DFT results

We ran RPBE on rescaled r²SCAN geometries on O trapped at a vacancy of Si in Ti5Si3 in P63/mcm (O next to 3 Ti, including the vacancy's formation, O taken from H2O with release of H2, removed Si referred to the pure element) (remark: not checked against measurements; a site further from the vacancy may bind it more) and found that its E$_{sol}$ (no ZPE) is 1.87 eV and its dissolution energy with r2SCAN zero-point correction is 1.64 eV.
When a S interstitial in cubic AlNi in Pm$\bar{3}$m (lowest-energy site, S referenced to H$_2$S with H$_2$ as by-product) is calculated with RPBE on rescaled r²SCAN geometries (remark: not checked against measurements), the E$_{sol}$ (no ZPE) is 4.13 eV and the dissolution energy with r2SCAN zero-point correction is 4.07 eV.
When one Kr atom in amorphous SiOCN containing 11 atomic percent hydrogen (modeled as Si$_{40}$O$_{40}$N$_{18}$C$_{10}$H$_{14}$) (guest in the most stable position of one cell, its centre 2.85 Å from the nearest atom of the empty glass, nearest guest–host pair Kr–H at 2.85 Å) is calculated with PBE0-D3(BJ) on r²SCAN+rVV10 geometries (remark: not checked against measurements; the glass is a bond-switching model), the binding energy of the dissolved species in the host (free gas as zero, negative if bound) is -0.27 eV.
When an extra Mg atom in amorphous SiO2 (charge +1, Fermi level at mid-gap, mean over cells' lowest sites) is calculated with r²SCAN+rVV10 on r²SCAN geometries (remark: not checked against measurements; a learned potential made the glass), the solution energy relative to bulk Mg is 0.25 eV and the incorporation energy relative to an isolated Mg atom is -1.56 eV.
When S bound to the Al vacancy in tetragonal AlTi in P4/mmm (S with 8 Ti and 4 Al neighbors, incl. vacancy formation, μ_S from H$_2$S with H$_2$ released, μ_Al from pure Al) is calculated with PBEsol on rescaled r²SCAN geometries (remark: not checked against measurements; run without spin, though r2SCAN would give the crystal moments), the E$_{sol}$ (no ZPE) is 0.15 eV and the dissolution energy with r2SCAN zero-point correction is 0.04 eV.
When interstitial Br in Rh in Fm-3m (most stable site, Br next to 6 Rh, Br taken from HBr with release of H2) is calculated with r²SCAN+rVV10 on rescaled r²SCAN geometries (remark: not checked against measurements; the small cell strains the interstitial, raising its energy), the E$_{sol}$ (no ZPE) is 7.61 eV and the dissolution energy with r2SCAN zero-point correction is 7.63 eV.
When one triplet O2 molecule in non-crystalline HfSiO$_4$ (most favorable site in one cell, center to nearest glass atom 2.65 Å before insertion, shortest contact after insertion 2.74 Å for O–O) is calculated with r²SCAN+rVV10 (remark: not checked against measurements; a learned potential made the glass; the search can miss sites where the gas takes an electron or reacts), the binding energy of the dissolved species in the host (free gas as zero, negative if bound) is -0.17 eV and the E$_{sol}$(with ZPE) − E$_{sol}$(without ZPE) is 0.04 eV.
We ran HSE06 on r²SCAN geometries on an extra La atom in organosilicate glass (SiCOH) with CH2 as a quarter of its bridges (charge +3, Fermi level at mid-gap, mean over cells' lowest sites) (remark: not checked against measurements; the glass is a bond-switching model) and found that its incorporation energy relative to an isolated La atom is -2.35 eV.
We ran PBE0-D3(BJ) on r²SCAN+rVV10 geometries on one He atom in bond-switching model of amorphous SiO$_2$ at normal density (guest in the most stable position of one cell, its centre 3.07 Å from the nearest atom of the empty glass, nearest guest–host pair He–O at 3.08 Å) (remark: not checked against measurements; the glass is a bond-switching model) and found that its binding energy of the dissolved species in the host (free gas as zero, negative if bound) is -0.06 eV.
When F bound to the Al vacancy in tetragonal Al$_2$Cu in I4/mcm (F adjacent to 2 Al, relative to the vacancy-free host and F$_2$ gas, pure Al as reservoir for the removed Al) is calculated with r2SCAN (remark: not checked against measurements), the E$_{sol}$ (no ZPE) is -2.52 eV and the solution energy E$_{sol}$ including zero-point energy is -2.50 eV.
We ran r²SCAN on r²SCAN+rVV10 geometries on one H2O molecule in amorphous Y2O3 (at one cell's lowest site, centred 2.17 Å from the nearest atom of the undisturbed glass, closest contact H to O 1.32 Å) (remark: not checked against measurements; a learned potential made the glass; for the intact gas, which may also react with the glass) and found that its binding energy of the dissolved species in the host (free gas as zero, negative if bound) is 0.58 eV.
When a single Mo impurity atom in glassy SiO$_2$ with 1 OH group to 6 Si (q = +2, midgap Fermi level, mean over the most stable site in each supercell) is calculated with DD-PBE0 on r²SCAN geometries (remark: not checked against measurements; the glass is a bond-switching model; the glass settled further in some cells; this method may prefer other sites), the incorporation energy relative to an isolated Mo atom is -2.21 eV.
We ran r²SCAN+rVV10 on one H2 molecule in porous OSG (SiCOH) network of composition Si$_{27}$C$_{18}$O$_{45}$H$_{54}$ with three Si atoms for every two methyl groups (most favorable site in one cell, center to nearest glass atom 2.8 Å before insertion, shortest contact after insertion 2.78 Å for H–H) (remark: not checked against measurements; the glass is a bond-switching model) and found that its binding energy of the dissolved species in the host (free gas as zero, negative if bound) is -0.09 eV and its E$_{sol}$(with ZPE) − E$_{sol}$(without ZPE) is 0.04 eV.
When Mo incorporated on the Co sublattice in cubic CoSi$_2$ in Fm$\bar{3}$m (element-rich limits at μ$_i$ = μ$_i$(pure element) or where a vacancy formation energy reaches zero, other compounds neglected) is calculated with PBEsol on r²SCAN geometries (remark: not checked against measurements), the solution energy of Mo under Co-rich conditions, relative to bulk Mo is 2.89 eV and the solution energy of Mo under Si-rich conditions, relative to bulk Mo is 1.15 eV.
When La_i in amorphous Ta$_2$N (relaxed from the largest voids, site-averaged) is calculated with r2SCAN (remark: not checked against measurements; a learned potential made the glass; the glass settled further at some sites), the solution energy relative to bulk La is 0.97 eV.
We ran r2SCAN on Cl bound to the Si vacancy in orthorhombic NiSi in Pnma (Cl coordination: 6 Ni, incl. E$_f$(V_Si) vs. elemental Si, Cl source: HCl, H$_2$ released) (remark: not checked against measurements) and found that its E$_{sol}$ (no ZPE) is 3.39 eV and its solution energy E$_{sol}$ including zero-point energy is 3.39 eV.
When F bound to the Ir vacancy in cubic AlIr in Pm$\bar{3}$m (F coordination: 6 Al, incl. E$_f$(V_Ir) vs. elemental Ir, F source: HF, H$_2$ released) is calculated with PBEsol on rescaled r²SCAN geometries (remark: not checked against measurements; the real crystal is probably full of vacancies, unlike this ideal one), the E$_{sol}$ (no ZPE) is 1.84 eV and the dissolution energy with r2SCAN zero-point correction is 1.76 eV.
When Sn incorporated on the Si sublattice in orthorhombic Si$_2$Ti in Fddd (element-rich limits at μ$_i$ = μ$_i$(pure element) or where a vacancy formation energy reaches zero, other compounds neglected) is calculated with PBEsol on r²SCAN geometries (remark: not checked against measurements), the solution energy of Sn under Ti-rich conditions, relative to bulk Sn is 0.42 eV and the solution energy of Sn under Si-rich conditions, relative to bulk Sn is 1.43 eV.
When one CO2 molecule in amorphous silicon oxycarbide with 9% C and no H (modelled as Si42C10O64) (at one cell's lowest site, centred 2.91 Å from the nearest atom of the undisturbed glass, closest contact C to O 2.93 Å) is calculated with PBE0-D3(BJ) on r²SCAN+rVV10 geometries (remark: not checked against measurements; the glass is a bond-switching model; for the intact gas, which may also react with the glass), the binding energy of the dissolved species in the host (free gas as zero, negative if bound) is -0.49 eV.
We ran RPBE on r²SCAN geometries on Ru incorporated on the Mo sublattice in tetragonal Mo$_2$N in I4$_1$/amd (remark: not checked against measurements; the host's order may not be its lowest; the perfect host can distort, which makes this less sure; the ideal crystal is unstable in this method; may not be converged with the cell's size) and found that its defect formation energy of dissolved Ru, chemical potentials fixed by bulk Ru and bulk Mo is 0.61 eV.
We ran RPBE on r²SCAN geometries on Mo_i in amorphous Ti$_{42}$C$_{17}$N$_{41}$ (relaxed from the largest voids, site-averaged) (remark: not checked against measurements; a learned potential made the glass) and found that its solution energy relative to bulk Mo is 0.84 eV.
When Au on C's site in TaC in Fm-3m (rich limits set by the pure elements or spontaneous vacancies, ignoring other compounds) is calculated with optB86b-vdW on r²SCAN geometries (remark: not checked against measurements), the solution energy of Au under Ta-rich conditions, relative to bulk Au is 4.75 eV and the solution energy of Au under C-rich conditions, relative to bulk Au is 5.35 eV.
When Si incorporated on the N sublattice in cubic NZr in Fm$\bar{3}$m is calculated with RPBE on r²SCAN geometries (remark: not checked against measurements), the defect formation energy of dissolved Si, chemical potentials set by bulk Si and N$_2$ is 4.90 eV.
We ran rev-vdW-DF2 on r²SCAN+rVV10 geometries on one Kr atom in non-crystalline Si$_4$O$_5$N$_2$ (guest in the most stable position of one cell, its centre 2.63 Å from the nearest atom of the empty glass, nearest guest–host pair Kr–O at 2.85 Å) (remark: not checked against measurements; a learned potential made the glass) and found that its binding energy of the dissolved species in the host (free gas as zero, negative if bound) is 0.27 eV.